DFT results

Calculations on half-Heusler VCoSn with DFT (r2SCAN) yield a bulk elastic modulus of 163 GPa. With r²SCAN, Reuss's bound at 300 K, we obtain for Cs₂NaErF₆ double perovskite a r2SCAN Reuss-averaged bulk modulus at 300 K of 33.1 GPa. Calculations on La₂AlO₄ in I4/mmm, #139 with DFT (r2SCAN) yield a formation energy per atom of -3.4 eV per atom. Calculations on CsRb₄SnP₃ in P2₁/c, #14 (temperature: 300) with r²SCAN+rVV10 yield a κ_L along c at 300 K (r2SCAN-BTE) of 0.30 W m⁻¹ K⁻¹.